Calculated properties

Formula & Space group & System & Method & Remark & Result \\
\hline
monoclinic La$_{4}$Y$_{2}$O$_{9}$ (lanthanum yttrium oxide) & C2/m & - & r2SCAN & - & density ρ 6.10 g cm⁻³; energy relative to competing phases 19 meV atom⁻¹; cohesive energy of the solid 7.02 eV/atom \\
hexagonal TmCuO$_{2}$ (thulium copper oxide) & P6$_{3}$/mmc & - & r2SCAN & - & modulus of rigidity (G) 40 GPa; modulus of elasticity in tension 109 GPa \\
cubic intermetallic Mg$_{3}$Cu$_{2}$ (3 1 0) & P4$_{1}$32 & - & r2SCAN & on (310), next to Cu and Mg & r²SCAN co-adsorption energy of adjacent H$_{2}$ fragments -0.73 eV \\
rhombohedral Sc$_{5}$Hf$_{3}$N$_{8}$ (scandium hafnium nitride) & R$\bar{3}$m & - & r2SCAN & - & net spin moment 0.0 μ_B/atom \\
TaCu3Po3Se & Pma2 & - & r2SCAN & - & B$_{0}$ 34 GPa \\
monoclinic Ga$_{3}$AsS$_{3}$ & Cc & - & r2SCAN+rVV10 & - & net spin moment 0.0 μ_B/atom \\
orthorhombic BaNb$_{2}$O$_{4}$ (barium niobium oxide) & Pbcm & - & HSE06 & - & computed energy gap 1.5 eV \\
trigonal In$_{2}$Hf$_{4}$N$_{3}$ (indium hafnium nitride) & P$\bar{3}$m1 & - & r2SCAN & - & formation enthalpy -1.3 eV/atom \\
GeAs & R3m & - & rev-vdW-DF2 & - & exfoliation energy normalised by in-plane area 16.6 meV/Å² \\
B2AsP & I-42d & (101) surface & r2SCAN & may be polar & surface energy per unit area 2.0 J/m² \\
orthorhombic SrRhGe$_{3}$ (strontium rhodium germanide) & Cmmm & (0 0 1) face & r2SCAN & - & work function φ 2.4 eV \\
tetragonal BeSiN$_{2}$ (1 1 3) & P$\bar{4}$m2 & - & r2SCAN & - & surface energy per unit area 3.1 J/m² \\
monoclinic Mg$_{3}$Cr$_{2}$F$_{12}$ (magnesium chromium fluoride) & P2$_{1}$/c & - & r2SCAN & - & density ρ 3.46 g cm⁻³; energy relative to competing phases 36 meV atom⁻¹; cohesive energy of the solid 4.79 eV/atom \\
Li2BaGeS4 & I-42m & - & r2SCAN & - & energy separation to the next conduction band at the CBM 2.23 eV; smallest energy separation to the next band among states near the valence band maximum 0.31 eV; lowest hole effective mass in any crystal direction 0.98 m_0; highest hole effective mass in any crystal direction 1.40 m_0; energy separation between the VBM and the opposite-spin valence band edge 0.00 eV; splitting between the top two valence bands at the VBM 0.40 eV \\
orthorhombic In$_{3}$GaO$_{6}$ (indium gallium oxide) & Pnma & - & r2SCAN & - & modulus of rigidity (G) 68 GPa; modulus of elasticity in tension 182 GPa \\
tetragonal Y$_{16}$Bi$_{15}$Te$_{17}$ (yttrium bismuth telluride) & P$\bar{4}$2m & - & r2SCAN+rVV10 & - & modulus of rigidity (G) 33 GPa; modulus of elasticity in tension 85 GPa \\
hexagonal Zr$_{7}$PtB$_{8}$N$_{2}$ & P$\bar{6}$m2 & - & r2SCAN & - & net spin moment 0.0 μ_B/atom \\
orthorhombic Fe$_{3}$GaB$_{4}$ (iron gallium boride) & Pmmm & - & r2SCAN & - & net spin moment 0.7 μ_B/atom \\
rhombohedral In$_{3}$Te$_{2}$ (indium telluride) & R$\bar{3}$m & - & r2SCAN+rVV10 & - & density ρ 6.58 g cm⁻³; energy relative to competing phases 41 meV atom⁻¹; cohesive energy of the solid 2.90 eV/atom; DOS at the Fermi level 0.36 per eV per atom \\
LaZr4Ru3Sn & P4/nmm & (001) surface & PBEsol & - & surface energy per unit area 0.6 J/m² \\
orthorhombic intermetallic OsIr$_{2}$ & Immm & - & r2SCAN+rVV10 & - & net spin moment 0.0 μ_B/atom \\
Pb13Bi10Te15 & R3m & (0001) surface & r2SCAN+rVV10 & - & surface energy per unit area 0.3 J/m² \\
Er2TiTa2Si4 & Pnma & - & r2SCAN & - & B$_{0}$ 146 GPa \\
Ca15Mg6Sb4As2S12 & C2/m & - & r2SCAN+rVV10 & - & energy relative to competing phases 77 meV atom⁻¹ \\